Relaxed structures from a DFT study of Zn on Ge's site at the perfect screw dislocation in Ge (Fd-3m)

They can include metastable forms and reference structures, such as a clean host or a free molecule. Learned potentials proposed many of the starting structures, and made any amorphous part.

The defect in the dipole's cell (Ge575Zn, charge -2), relaxed in r2SCAN:
576
Lattice="21.2816 -19.7002 2.0054 20.7081 19.7002 -2.014 0 0 16.0607" pbc="T T T"
Ge 30.175 10.25 -0.997
Ge 27.84 9.476 -0.769
Ge 13.867 6.907 -0.66
Ge 13.871 9.366 -0.726
Ge 25.527 6.195 -0.558
Ge 16.189 10.21 -0.584
Ge 23.176 10.288 -0.564
Ge 16.185 12.671 -0.552
Ge 25.486 13.592 -0.604
Ge 18.555 6.139 -0.488
Ge 20.87 6.984 -0.476
Ge 20.857 9.444 -0.522
Ge 23.165 12.75 -0.513
Ge 18.5 13.513 -0.473
Ge 18.588 3.681 -0.341
Ge 18.471 15.973 -0.339
Ge 20.778 16.827 -0.313
Ge 20.712 19.283 -0.058
Ge 14.191 -0.475 0.05
Ge 16.449 0.379 -0.032
Ge 40.802 0.409 0.002
Ge 5.834 0.474 0.086
Ge 30.092 0.562 0.276
Ge 25.757 -3.661 0.408
Ge 14.115 -2.94 0.374
Ge 5.713 2.922 0.372
Ge 36.008 3.589 0.402
Ge 28.073 -2.81 0.55
Zn 33.768 2.741 0.646
Ge 8.046 3.672 0.628
Ge 11.825 -6.298 0.75
Ge 11.835 -3.878 0.668
Ge 8.046 6.152 0.732
Ge 30.463 -6.967 0.869
Ge 31.363 6.963 0.894
Ge 10.361 9.423 1.009
Ge 31.355 9.423 0.96
Ge 9.471 -6.99 1.087
Ge 10.36 6.955 1.091
Ge 32.777 -6.156 1.224
Ge 29.005 6.272 1.223
Ge 12.697 10.199 1.234
Ge 32.78 -3.675 1.311
Ge 28.993 3.85 1.312
Ge 26.68 10.289 1.29
Ge 26.674 12.757 1.35
Ge 7.062 -2.773 1.44
Ge 12.754 2.8 1.405
Ge 15.052 6.109 1.398
Ge 17.362 9.403 1.441
Ge 24.351 9.472 1.426
Ge 15.013 13.49 1.444
Ge 22.044 6.169 1.54
Ge 17.372 6.944 1.492
Ge 24.36 7.012 1.46
Ge 19.68 10.246 1.485
Ge 19.667 12.705 1.529
Ge 21.981 13.549 1.52
Ge 4.747 -3.639 1.564
Ge 35.109 -2.908 1.578
Ge 26.712 2.926 1.596
Ge 15.072 3.646 1.551
Ge 10.754 -0.567 1.674
Ge 19.763 2.857 1.702
Ge 22.069 3.708 1.679
Ge 21.946 16.007 1.663
Ge 34.95 -0.446 1.803
Ge 26.641 0.461 1.914
Ge 17.543 -0.454 2.037
Ge 24.384 -0.394 1.995
Ge 2.287 0.441 1.988
Ge 12.971 0.37 1.964
Ge 19.845 0.403 1.982
Ge 37.281 0.395 1.976
Ge 6.971 -0.339 2.116
Ge 20.036 -16.834 2.273
Ge 22.343 -15.985 2.296
Ge 22.241 -3.696 2.303
Ge 17.595 -2.912 2.278
Ge 24.546 -2.841 2.346
Ge 37.27 2.855 2.326
Ge 22.317 -13.525 2.433
Ge 19.957 -6.998 2.439
Ge 22.27 -6.153 2.449
Ge 15.288 -3.758 2.383
Ge 4.544 3.742 2.387
Ge 17.646 -12.76 2.478
Ge 24.632 -12.684 2.51
Ge 17.652 -10.303 2.53
Ge 24.633 -10.223 2.544
Ge 19.966 -9.456 2.485
Ge 15.299 -6.215 2.524
Ge 15.349 -13.647 2.573
Ge 26.957 -6.918 2.618
Ge 10.625 -2.893 2.614
Ge 32.517 3.638 2.614
Ge 12.982 -9.504 2.738
Ge 26.95 -9.377 2.684
Ge 12.987 -7.053 2.744
Ge 29.315 -3.644 2.687
Ge 29.294 -6.118 2.812
Ge 9.201 3.008 2.761
Ge 32.524 6.088 2.84
Ge 30.103 0.624 2.926
Ge 9.102 0.598 3.047
Ge 30.175 10.267 3.023
Ge 33.981 -7.046 3.229
Ge 8.299 -6.129 3.166
Ge 11.55 6.115 3.17
Ge 8.314 -3.654 3.283
Ge 31.627 -2.874 3.343
Ge 30.204 3.035 3.255
Ge 11.551 3.644 3.315
Ge 27.848 7.017 3.291
Ge 13.865 9.401 3.295
Ge 27.845 9.478 3.279
Ge 13.873 6.935 3.363
Ge 16.191 10.216 3.433
Ge 23.173 10.278 3.448
Ge 25.484 13.578 3.398
Ge 18.548 6.13 3.524
Ge 25.525 6.201 3.467
Ge 20.865 6.977 3.535
Ge 20.855 9.437 3.49
Ge 16.18 12.675 3.461
Ge 23.164 12.739 3.498
Ge 18.494 13.521 3.544
Ge 36.279 -3.75 3.575
Ge 3.542 -2.835 3.633
Ge 16.265 2.818 3.618
Ge 25.54 3.742 3.597
Ge 38.586 -2.902 3.691
Ge 23.237 2.895 3.712
Ge 18.578 3.67 3.669
Ge 18.467 15.982 3.679
Ge 20.774 16.83 3.707
Ge 38.523 -0.441 3.92
Ge 27.983 -0.329 3.866
Ge 3.377 -0.39 3.985
Ge 21.008 -0.421 4.023
Ge 16.31 0.372 3.988
Ge 23.291 0.439 3.991
Ge 33.972 0.408 3.976
Ge 40.829 0.406 3.987
Ge 20.689 19.284 3.985
Ge 13.991 -0.49 4.099
Ge 5.635 0.461 4.067
Ge 23.521 -16.805 4.276
Ge 18.875 -16.03 4.33
Ge 18.764 -3.733 4.303
Ge 21.07 -2.877 4.278
Ge 31.762 -0.548 4.285
Ge 18.787 -6.191 4.44
Ge 25.75 -3.636 4.421
Ge 14.112 -2.939 4.388
Ge 5.713 2.924 4.39
Ge 36.052 3.637 4.407
Ge 18.832 -13.568 4.459
Ge 25.807 -13.5 4.52
Ge 21.146 -12.72 4.453
Ge 21.141 -10.259 4.494
Ge 23.46 -9.414 4.536
Ge 16.473 -7.035 4.519
Ge 23.455 -6.952 4.483
Ge 28.065 -2.768 4.536
Ge 14.15 -12.807 4.617
Ge 16.472 -9.495 4.552
Ge 25.774 -6.104 4.579
Ge 11.779 -3.69 4.644
Ge 33.707 2.838 4.553
Ge 28.128 -12.684 4.694
Ge 14.158 -10.35 4.694
Ge 28.13 -10.226 4.708
Ge 7.993 3.861 4.684
Ge 11.78 -6.17 4.75
Ge 8.001 6.281 4.762
Ge 30.468 -6.979 4.889
Ge 31.354 6.966 4.893
Ge 30.459 -9.441 4.963
Ge 10.365 9.432 5.024
Ge 31.349 9.425 4.975
Ge 9.464 -6.967 5.114
Ge 10.356 6.971 5.098
Ge 32.822 -6.285 5.222
Ge 32.832 -3.863 5.292
Ge 29.04 6.154 5.255
Ge 12.694 10.217 5.278
Ge 26.66 10.315 5.304
Ge 7.074 -2.815 5.421
Ge 29.028 3.673 5.362
Ge 15.051 6.091 5.41
Ge 24.344 9.473 5.444
Ge 26.656 12.772 5.371
Ge 12.765 2.759 5.451
Ge 17.371 6.934 5.508
Ge 24.35 7.013 5.478
Ge 17.365 9.396 5.453
Ge 19.682 10.244 5.498
Ge 19.672 12.705 5.538
Ge 15.015 13.492 5.463
Ge 21.989 13.552 5.53
Ge 4.754 -3.661 5.564
Ge 35.112 -2.923 5.584
Ge 26.702 2.927 5.618
Ge 15.08 3.623 5.569
Ge 22.035 6.173 5.555
Ge 9.072 0.551 5.688
Ge 19.754 2.86 5.715
Ge 22.059 3.714 5.693
Ge 21.96 16.012 5.673
Ge 35.177 -0.455 5.896
Ge 26.836 0.476 5.895
Ge 17.537 -0.457 6.002
Ge 6.856 -0.387 5.98
Ge 24.518 -0.386 6.005
Ge 19.82 0.404 5.971
Ge 37.44 0.383 5.999
Ge 12.855 0.325 6.129
Ge 2.284 0.438 6.056
Ge 20.06 -16.84 6.289
Ge 22.362 -15.993 6.314
Ge 22.249 -3.688 6.322
Ge 17.586 -2.911 6.284
Ge 37.263 2.828 6.348
Ge 22.327 -13.532 6.447
Ge 15.282 -3.762 6.402
Ge 24.561 -2.834 6.372
Ge 4.545 3.742 6.403
Ge 17.65 -12.76 6.492
Ge 24.641 -12.689 6.526
Ge 17.647 -10.3 6.545
Ge 19.964 -9.455 6.502
Ge 19.959 -6.996 6.458
Ge 15.298 -6.22 6.53
Ge 22.275 -6.148 6.466
Ge 15.33 -13.602 6.592
Ge 24.634 -10.23 6.558
Ge 26.953 -6.947 6.627
Ge 9.204 2.875 6.629
Ge 12.976 -9.501 6.72
Ge 26.959 -9.413 6.692
Ge 12.977 -7.041 6.707
Ge 29.274 -3.653 6.673
Ge 32.515 3.635 6.715
Ge 29.276 -6.125 6.82
Ge 10.626 -3.021 6.778
Ge 32.515 6.112 6.839
Ge 31.722 -0.6 6.93
Ge 30.17 10.259 7.037
Ge 10.726 -0.612 7.062
Ge 8.277 -6.124 7.193
Ge 31.627 -3.011 7.218
Ge 11.529 6.11 7.176
Ge 33.975 -7.025 7.295
Ge 8.274 -3.655 7.333
Ge 11.513 3.636 7.296
Ge 27.836 7.031 7.26
Ge 13.872 9.364 7.302
Ge 27.836 9.482 7.264
Ge 30.199 2.889 7.388
Ge 13.867 6.906 7.369
Ge 16.19 10.206 7.441
Ge 25.486 13.593 7.427
Ge 18.554 6.138 7.543
Ge 25.522 6.197 7.476
Ge 20.857 9.445 7.509
Ge 23.175 10.289 7.466
Ge 16.187 12.665 7.471
Ge 23.165 12.75 7.517
Ge 36.274 -3.749 7.59
Ge 3.566 -2.839 7.638
Ge 16.281 2.826 7.644
Ge 25.532 3.739 7.622
Ge 20.868 6.984 7.555
Ge 18.5 13.512 7.555
Ge 38.58 -2.904 7.715
Ge 23.226 2.895 7.721
Ge 18.585 3.68 7.69
Ge 18.473 15.971 7.691
Ge 20.78 16.825 7.715
Ge 33.854 0.332 7.863
Ge 3.518 -0.391 8.006
Ge 20.983 -0.421 8.011
Ge 27.857 -0.379 8.03
Ge 38.523 -0.45 7.999
Ge 16.448 0.38 7.998
Ge 23.284 0.437 7.958
Ge 40.807 0.407 8.031
Ge 20.714 19.281 7.972
Ge 14.191 -0.475 8.081
Ge 5.837 0.474 8.115
Ge 23.522 -16.803 8.306
Ge 18.866 -16.023 8.324
Ge 18.756 -3.727 8.314
Ge 21.062 -2.875 8.289
Ge 30.075 0.559 8.32
Ge 25.754 -3.66 8.439
Ge 14.114 -2.939 8.405
Ge 5.72 2.922 8.404
Ge 36.07 3.618 8.431
Ge 18.834 -13.565 8.472
Ge 25.81 -13.499 8.545
Ge 21.149 -12.722 8.462
Ge 21.141 -10.263 8.507
Ge 23.458 -9.419 8.549
Ge 16.463 -7.034 8.535
Ge 23.452 -6.96 8.498
Ge 18.779 -6.188 8.454
Ge 14.143 -12.783 8.645
Ge 16.468 -9.494 8.569
Ge 25.772 -6.122 8.592
Ge 28.071 -2.81 8.584
Ge 33.75 2.763 8.563
Ge 14.141 -10.313 8.708
Ge 11.835 -3.877 8.699
Ge 8.051 3.671 8.659
Ge 28.123 -12.663 8.762
Ge 28.127 -10.209 8.755
Ge 11.825 -6.297 8.78
Ge 8.047 6.151 8.762
Ge 30.463 -6.966 8.9
Ge 31.354 6.967 8.923
Ge 30.463 -9.434 8.98
Ge 10.36 9.422 9.039
Ge 31.355 9.43 8.991
Ge 9.469 -6.982 9.122
Ge 10.361 6.954 9.12
Ge 32.778 -6.162 9.253
Ge 28.995 3.858 9.342
Ge 28.998 6.279 9.255
Ge 12.697 10.196 9.263
Ge 26.676 10.292 9.323
Ge 32.776 -3.683 9.352
Ge 12.754 2.799 9.435
Ge 15.051 6.109 9.428
Ge 26.673 12.761 9.382
Ge 7.062 -2.77 9.47
Ge 17.371 6.945 9.522
Ge 24.357 7.015 9.493
Ge 17.361 9.404 9.47
Ge 24.349 9.475 9.457
Ge 19.679 10.247 9.515
Ge 15.015 13.478 9.466
Ge 21.98 13.55 9.549
Ge 4.748 -3.639 9.595
Ge 35.11 -2.933 9.607
Ge 26.712 2.926 9.629
Ge 15.072 3.647 9.58
Ge 22.042 6.17 9.571
Ge 19.666 12.706 9.559
Ge 10.754 -0.566 9.704
Ge 19.759 2.857 9.733
Ge 22.063 3.709 9.712
Ge 21.946 16.008 9.694
Ge 34.975 -0.485 9.9
Ge 26.639 0.461 9.948
Ge 24.38 -0.395 10.027
Ge 2.289 0.44 10.016
Ge 12.972 0.371 9.994
Ge 19.843 0.403 10.015
Ge 37.297 0.376 10.013
Ge 17.543 -0.454 10.067
Ge 6.972 -0.337 10.146
Ge 20.033 -16.837 10.303
Ge 22.342 -15.985 10.326
Ge 22.237 -3.698 10.333
Ge 17.594 -2.912 10.309
Ge 15.287 -3.758 10.414
Ge 24.542 -2.843 10.377
Ge 37.247 2.825 10.396
Ge 4.545 3.741 10.415
Ge 22.317 -13.526 10.464
Ge 17.649 -12.772 10.508
Ge 24.632 -12.685 10.54
Ge 19.961 -9.464 10.515
Ge 19.953 -7.003 10.469
Ge 22.267 -6.157 10.479
Ge 15.327 -13.612 10.603
Ge 17.643 -10.309 10.56
Ge 24.632 -10.224 10.574
Ge 26.955 -6.921 10.65
Ge 15.299 -6.215 10.555
Ge 10.624 -2.891 10.646
Ge 26.949 -9.379 10.715
Ge 29.312 -3.648 10.72
Ge 32.567 3.627 10.712
Ge 12.983 -9.502 10.771
Ge 12.986 -7.05 10.775
Ge 29.292 -6.122 10.843
Ge 9.203 3.008 10.794
Ge 32.541 6.101 10.85
Ge 30.106 0.598 10.964
Ge 9.103 0.598 11.078
Ge 30.173 10.273 11.053
Ge 8.296 -6.121 11.197
Ge 11.55 6.116 11.2
Ge 33.98 -7.052 11.259
Ge 8.312 -3.648 11.315
Ge 30.207 3.008 11.263
Ge 11.554 3.645 11.345
Ge 27.849 7.019 11.329
Ge 13.864 9.402 11.327
Ge 27.844 9.48 11.309
Ge 31.623 -2.885 11.381
Ge 13.873 6.936 11.393
Ge 25.482 13.58 11.429
Ge 25.525 6.203 11.497
Ge 20.853 9.438 11.521
Ge 16.19 10.218 11.462
Ge 23.171 10.28 11.48
Ge 16.178 12.677 11.494
Ge 23.162 12.741 11.529
Ge 36.283 -3.768 11.606
Ge 16.264 2.819 11.649
Ge 25.54 3.745 11.63
Ge 18.547 6.132 11.555
Ge 20.863 6.978 11.566
Ge 18.494 13.521 11.574
Ge 38.586 -2.907 11.72
Ge 3.542 -2.834 11.663
Ge 23.236 2.895 11.74
Ge 18.575 3.672 11.701
Ge 18.464 15.981 11.713
Ge 20.771 16.831 11.738
Ge 27.975 -0.336 11.901
Ge 3.376 -0.39 12.015
Ge 38.528 -0.449 11.969
Ge 16.31 0.372 12.019
Ge 23.291 0.44 12.024
Ge 33.973 0.373 12.04
Ge 40.831 0.402 12.016
Ge 20.688 19.285 12.019
Ge 13.991 -0.49 12.13
Ge 21.009 -0.421 12.053
Ge 5.635 0.461 12.097
Ge 23.523 -16.806 12.303
Ge 18.855 -16.033 12.349
Ge 18.765 -3.734 12.333
Ge 21.07 -2.877 12.309
Ge 31.755 -0.57 12.339
Ge 14.113 -2.939 12.418
Ge 5.712 2.925 12.42
Ge 18.824 -13.572 12.497
Ge 21.142 -12.725 12.483
Ge 21.137 -10.263 12.525
Ge 16.473 -7.035 12.55
Ge 23.452 -6.956 12.513
Ge 18.787 -6.192 12.471
Ge 25.745 -3.64 12.45
Ge 36.057 3.623 12.478
Ge 25.806 -13.502 12.55
Ge 16.475 -9.495 12.586
Ge 23.456 -9.419 12.566
Ge 25.771 -6.109 12.61
Ge 28.06 -2.776 12.569
Ge 33.728 2.793 12.646
Ge 14.163 -12.798 12.668
Ge 28.127 -12.686 12.724
Ge 14.16 -10.34 12.729
Ge 28.128 -10.229 12.739
Ge 11.779 -3.689 12.675
Ge 7.992 3.861 12.715
Ge 11.78 -6.168 12.782
Ge 8.001 6.281 12.793
Ge 30.464 -6.983 12.922
Ge 31.363 6.956 12.93
Ge 30.457 -9.444 12.993
Ge 31.352 9.419 12.992
Ge 9.462 -6.962 13.142
Ge 10.356 6.971 13.129
Ge 10.364 9.433 13.056
Ge 32.82 -6.294 13.252
Ge 32.832 -3.876 13.326
Ge 29.049 6.145 13.282
Ge 12.693 10.218 13.31
Ge 26.66 10.315 13.336
Ge 29.06 3.664 13.404
Ge 15.05 6.093 13.441
Ge 26.656 12.772 13.4
Ge 7.072 -2.813 13.453
Ge 12.764 2.761 13.483
Ge 17.37 6.938 13.539
Ge 24.35 7.013 13.509
Ge 17.362 9.401 13.485
Ge 24.344 9.473 13.473
Ge 19.681 10.245 13.529
Ge 15.015 13.492 13.498
Ge 4.753 -3.659 13.596
Ge 35.118 -2.95 13.608
Ge 26.719 2.927 13.639
Ge 15.08 3.624 13.6
Ge 22.035 6.173 13.584
Ge 19.67 12.706 13.57
Ge 21.988 13.553 13.562
Ge 9.072 0.552 13.719
Ge 19.754 2.86 13.744
Ge 22.06 3.714 13.722
Ge 21.956 16.014 13.704
Ge 26.841 0.478 13.933
Ge 17.538 -0.456 14.032
Ge 35.179 -0.505 13.952
Ge 6.854 -0.385 14.011
Ge 24.522 -0.386 14.035
Ge 19.82 0.404 14.001
Ge 37.428 0.386 14.032
Ge 2.282 0.438 14.086
Ge 12.854 0.325 14.159
Ge 20.05 -16.843 14.313
Ge 22.353 -15.996 14.333
Ge 17.587 -2.911 14.314
Ge 15.283 -3.762 14.432
Ge 22.25 -3.689 14.352
Ge 24.562 -2.834 14.403
Ge 37.273 2.832 14.426
Ge 4.539 3.741 14.429
Ge 22.323 -13.536 14.477
Ge 17.645 -12.766 14.532
Ge 19.963 -9.458 14.534
Ge 19.959 -6.998 14.489
Ge 22.275 -6.15 14.497
Ge 15.326 -13.611 14.645
Ge 24.636 -12.693 14.555
Ge 17.646 -10.304 14.58
Ge 24.629 -10.236 14.588
Ge 15.299 -6.22 14.562
Ge 26.953 -9.421 14.722
Ge 12.978 -7.041 14.738
Ge 26.947 -6.957 14.657
Ge 29.268 -3.669 14.701
Ge 9.202 2.875 14.66
Ge 12.978 -9.502 14.757
Ge 10.626 -3.021 14.808
Ge 32.585 3.597 14.847
Ge 29.265 -6.136 14.852
Ge 32.505 6.073 14.87
Ge 31.755 -0.625 14.973
Ge 10.725 -0.611 15.093
Ge 8.277 -6.124 15.223
Ge 31.612 -3.024 15.241
Ge 11.528 6.111 15.208
Ge 33.974 -7.025 15.328
Ge 11.512 3.637 15.328
Ge 27.842 7.024 15.29
Ge 8.274 -3.655 15.364
Ge 30.234 2.9 15.429
Ge 36.272 -3.751 15.628
Ge 25.54 3.737 15.644
Ge 38.577 -2.901 15.748
Ge 3.563 -2.838 15.669
Ge 16.282 2.826 15.675
Ge 23.232 2.895 15.746
Ge 33.855 0.427 15.809
Ge 3.516 -0.39 16.038
Ge 20.986 -0.421 16.04
Ge 38.517 -0.447 16.031
Ge 23.287 0.437 15.987
Ge 27.873 -0.377 16.063
Ge 23.514 -16.804 16.331
Ge 18.758 -3.727 16.344
Ge 21.064 -2.875 16.32
Ge 18.868 -16.029 16.35
Ge 18.835 -13.57 16.509
Ge 21.147 -12.723 16.493
Ge 21.142 -10.264 16.539
Ge 23.452 -6.961 16.529
Ge 18.78 -6.187 16.485
Ge 25.808 -13.501 16.575
Ge 16.468 -9.495 16.603
Ge 23.457 -9.42 16.58
Ge 16.465 -7.035 16.566
Ge 25.771 -6.123 16.621
Ge 14.132 -12.795 16.7
Ge 14.144 -10.325 16.742
Ge 28.121 -12.663 16.792
Ge 28.126 -10.21 16.784
Ge 30.462 -9.434 17.012
